According to r2SCAN+D3(BJ), trigonal ZrPt₂S₂Se₄ (space group P3m1, #156) has a lowest optical phonon at the zone centre (negative if imaginary) of 24.36 cm⁻¹.